Simulation summary

Hf2PdNiSi2 (R3m) by MACE-MPA-0 (machine-learned potential) → Hill-averaged shear modulus GH 55.77 GPa, Hill-averaged Young's modulus 149.2 GPa, C11 226.0 GPa, C12 116.3 GPa, C13 114.7 GPa, C33 238.2 GPa
CdInLiSe3 (P1) by HSE06 → Hill-averaged shear modulus GH 15.42 GPa, Hill-averaged Young's modulus 40.61 GPa, Poisson's ratio (Hill) 0.317, longitudinal sound speed in the polycrystalline material 3.462 km s⁻¹, shear sound speed (polycrystalline) 1.792 km s⁻¹, Debye temperature from elastic constants 198.7 K
IrO4Ta (C2/m) by PBEsol → Hill-averaged shear modulus GH 55.95 GPa, Hill-averaged Young's modulus 153.8 GPa, Poisson's ratio (Hill) 0.374, longitudinal sound speed in the polycrystalline material 5.487 km s⁻¹, shear sound speed (polycrystalline) 2.460 km s⁻¹
HfLi2S4Zn (P-42m) by r2SCAN → Hill-averaged shear modulus GH 16.84 GPa, Hill-averaged Young's modulus 44.84 GPa, C11 62.54 GPa, C12 43.13 GPa, C13 34.20 GPa, C33 54.65 GPa
Cl4KTl (I4_1/a) by PBEsol → Hill-averaged shear modulus GH 5.16 GPa, Hill-averaged Young's modulus 13.69 GPa, C11 21.56 GPa, C12 11.61 GPa, C13 8.96 GPa, C33 17.48 GPa
HfNiSi2Ti (I-4m2) by PET-OMat-S+D3(BJ) (machine-learned potential) → Hill-averaged shear modulus GH 44.89 GPa, Hill-averaged Young's modulus 123.3 GPa, C11 190.8 GPa, C12 158.0 GPa, C13 124.4 GPa, C33 261.8 GPa
CdHgS4Zn2 (Pm) by r2SCAN → Hill-averaged shear modulus GH 23.05 GPa, Hill-averaged Young's modulus 61.98 GPa, highest Γ-point phonon frequency of the simulation cell 329.0 cm⁻¹, alloy formation enthalpy from the Amm2 parent compounds HgZn3S4 and HgCd3S4 18.57 meV atom⁻¹, Poisson's ratio (Hill) 0.345, longitudinal sound speed in the polycrystalline material 4.288 km s⁻¹
ordered KI0.5Cl0.5 (P4/mmm) by AM05 → Hill-averaged shear modulus GH 6.97 GPa, Hill-averaged Young's modulus 17.56 GPa, alloy formation enthalpy from the Fm-3m parent compounds KCl and KI 47.24 meV atom⁻¹, Poisson's ratio (Hill) 0.260, longitudinal sound speed in the polycrystalline material 2.923 km s⁻¹, shear sound speed (polycrystalline) 1.665 km s⁻¹
Co3Cu3Ni (I4mm) by PET-OMat-S (machine-learned potential) → Hill-averaged shear modulus GH 71.30 GPa, Hill-averaged Young's modulus 187.3 GPa, C11 288.2 GPa, C12 76.01 GPa, C13 141.7 GPa, C33 213.1 GPa
B3N6NaPb2Sr2 (Fmmm) by PET-OMAD-S (machine-learned potential) → Hill-averaged shear modulus GH 51.83 GPa, Hill-averaged Young's modulus 126.7 GPa, highest Γ-point phonon frequency of the simulation cell 1665 cm⁻¹, Poisson's ratio (Hill) 0.222, longitudinal sound speed in the polycrystalline material 5.024 km s⁻¹, shear sound speed (polycrystalline) 3.002 km s⁻¹
Al2NiPtTi2 (P-6m2) by MACE-MPA-0 (machine-learned potential) → Hill-averaged shear modulus GH 52.30 GPa, Hill-averaged Young's modulus 139.6 GPa, C11 291.6 GPa, C12 138.0 GPa, C13 93.18 GPa, C33 144.2 GPa
Na2SbScSe4 (P2/m) by PBEsol → Hill-averaged shear modulus GH 26.17 GPa, Hill-averaged Young's modulus 65.22 GPa, Poisson's ratio (Hill) 0.246, longitudinal sound speed in the polycrystalline material 4.119 km s⁻¹, shear sound speed (polycrystalline) 2.391 km s⁻¹, Debye temperature from elastic constants 274.0 K
MgPo (F-43m) by PBEsol → Hill-averaged shear modulus GH 9.52 GPa, Hill-averaged Young's modulus 25.92 GPa, C11 38.75 GPa, C12 27.30 GPa, C44 13.38 GPa, Poisson's ratio (Hill) 0.361
Cd2HgS2Te (Imm2) by PET-MAD-S 1.6 (machine-learned potential) → Hill-averaged shear modulus GH 14.18 GPa, Hill-averaged Young's modulus 38.89 GPa, Poisson's ratio (Hill) 0.371, longitudinal sound speed in the polycrystalline material 3.398 km s⁻¹, shear sound speed (polycrystalline) 1.539 km s⁻¹, Debye temperature from elastic constants 169.1 K
BaLa2Pt (R-3m) by PET-MAD-S 1.6 (machine-learned potential) → Hill-averaged shear modulus GH 7.78 GPa, Hill-averaged Young's modulus 20.70 GPa, C11 42.52 GPa, C12 17.95 GPa, C13 11.36 GPa, C33 25.54 GPa
Fe12Ga2SiGe (I4/mmm) by MACE-MPA-0 (machine-learned potential) → Hill-averaged shear modulus GH 70.76 GPa, Hill-averaged Young's modulus 188.0 GPa, highest Γ-point phonon frequency of the simulation cell 319.8 cm⁻¹, alloy formation enthalpy from the P4/mmm parent compounds Fe6GaSi and Fe6GaGe -0.967 meV atom⁻¹, Poisson's ratio (Hill) 0.328, longitudinal sound speed in the polycrystalline material 5.915 km s⁻¹
Ag6CdHg2S6Se6Sn3 (P1) by PET-OMAD-S (machine-learned potential) → Hill-averaged shear modulus GH 13.18 GPa, Hill-averaged Young's modulus 36.37 GPa, highest Γ-point phonon frequency of the simulation cell 324.6 cm⁻¹, alloy formation enthalpy from the P1 parent compounds Ag2HgSnS2Se2 and Ag2CdSnS2Se2 0.220 meV atom⁻¹, Poisson's ratio (Hill) 0.380, longitudinal sound speed in the polycrystalline material 3.391 km s⁻¹
CdInSc2 (C2/m) by PET-MAD-S 1.6 (machine-learned potential) → Hill-averaged shear modulus GH 33.45 GPa, Hill-averaged Young's modulus 85.85 GPa, Poisson's ratio (Hill) 0.283, longitudinal sound speed in the polycrystalline material 4.305 km s⁻¹, shear sound speed (polycrystalline) 2.367 km s⁻¹, Debye temperature from elastic constants 280.1 K
As4BaGa2MgSr (Cm) by SevenNet-0 (machine-learned potential) → Hill-averaged shear modulus GH 14.85 GPa, Hill-averaged Young's modulus 39.80 GPa, highest Γ-point phonon frequency of the simulation cell 223.6 cm⁻¹, alloy formation enthalpy from the C2/m parent compounds Sr2MgGa2As4 and Ba2MgGa2As4 -0.035 meV atom⁻¹, Poisson's ratio (Hill) 0.340, longitudinal sound speed in the polycrystalline material 3.508 km s⁻¹
PdPt2Si4 (R-3m) by MACE-MPA-0 (machine-learned potential) → Hill-averaged shear modulus GH 37.14 GPa, Hill-averaged Young's modulus 103.0 GPa, C11 171.2 GPa, C12 136.7 GPa, C13 111.3 GPa, C33 345.5 GPa
ordered ScSi1.5Ge1.5 (C2/m) by PET-OMat-S (machine-learned potential) → Hill-averaged shear modulus GH 54.09 GPa, Hill-averaged Young's modulus 133.1 GPa, highest Γ-point phonon frequency of the simulation cell 380.5 cm⁻¹, Poisson's ratio (Hill) 0.230, longitudinal sound speed in the polycrystalline material 5.808 km s⁻¹, shear sound speed (polycrystalline) 3.440 km s⁻¹
LaSbO4 (I41/a) by SevenNet-0 (machine-learned potential) → Hill-averaged shear modulus GH 31.27 GPa, Hill-averaged Young's modulus 85.85 GPa, C11 181.5 GPa, C12 108.7 GPa, C13 75.60 GPa, C33 146.5 GPa
Mo2Sb3 (C2/m) by PET-MAD-S 1.6 (machine-learned potential) → Hill-averaged shear modulus GH 57.36 GPa, Hill-averaged Young's modulus 131.1 GPa, Poisson's ratio (Hill) 0.143, longitudinal sound speed in the polycrystalline material 4.010 km s⁻¹, shear sound speed (polycrystalline) 2.589 km s⁻¹, Debye temperature from elastic constants 303.6 K
GaMoRh6 (P4/mmm) by PET-MAD-S 1.6 (machine-learned potential) → Hill-averaged shear modulus GH 110.0 GPa, Hill-averaged Young's modulus 285.0 GPa, C11 409.7 GPa, C12 105.3 GPa, C13 178.3 GPa, C33 345.8 GPa
B2F8V (C2/m) by MACE-MPA-0+D3(BJ) (machine-learned potential) (remark: doubtful: it relaxed to a cell whose proportions differ from the given one's by over 8%) → Hill-averaged shear modulus GH 9.89 GPa, Hill-averaged Young's modulus 26.16 GPa, Poisson's ratio (Hill) 0.323
CoMn4Te6 (R-3) by r2SCAN (remark: doubtful) → Hill-averaged shear modulus GH 19.90 GPa, Hill-averaged Young's modulus 53.02 GPa, C11 85.20 GPa, C12 39.12 GPa, C13 40.76 GPa, C33 65.51 GPa
CoNi2Pt3 (C2/m) by SevenNet-l3i5 (machine-learned potential) → Hill-averaged shear modulus GH 79.84 GPa, Hill-averaged Young's modulus 213.5 GPa, Poisson's ratio (Hill) 0.337, longitudinal sound speed in the polycrystalline material 4.541 km s⁻¹, shear sound speed (polycrystalline) 2.253 km s⁻¹, Debye temperature from elastic constants 316.9 K
CoCu2IrS4 (Pm) by SevenNet-0 (machine-learned potential) → Hill-averaged shear modulus GH 19.34 GPa, Hill-averaged Young's modulus 54.28 GPa, highest Γ-point phonon frequency of the simulation cell 364.6 cm⁻¹, alloy formation enthalpy from the P21/m parent compounds CuIrS2 and CuCoS2 9.986 meV atom⁻¹, Poisson's ratio (Hill) 0.403, longitudinal sound speed in the polycrystalline material 4.460 km s⁻¹
Ta8Nb2MoW (I4/mmm) by PET-MAD-S 1.6 (machine-learned potential) → Hill-averaged shear modulus GH 48.11 GPa, Hill-averaged Young's modulus 129.7 GPa, highest Γ-point phonon frequency of the simulation cell 200.3 cm⁻¹, alloy formation enthalpy from the P4/mmm parent compounds Ta4NbW and Ta4NbMo 4.963 meV atom⁻¹, Poisson's ratio (Hill) 0.348, longitudinal sound speed in the polycrystalline material 3.719 km s⁻¹
Ag5In2Sn (Pmmm) by PET-OMAD-S (machine-learned potential) → Hill-averaged shear modulus GH 11.69 GPa, Hill-averaged Young's modulus 33.49 GPa, Poisson's ratio (Hill) 0.432
Ba2O6SnTi (P4/mmm) by GAM → Hill-averaged shear modulus GH 91.18 GPa, Hill-averaged Young's modulus 224.9 GPa, C11 272.4 GPa, C12 64.05 GPa, C13 88.55 GPa, C33 237.1 GPa
Ga3Mg2Pd (P6_3/mmc) by PET-OMat-S (machine-learned potential) → Hill-averaged shear modulus GH 16.75 GPa, Hill-averaged Young's modulus 46.54 GPa, C11 82.87 GPa, C12 62.33 GPa, C13 54.24 GPa, C33 130.8 GPa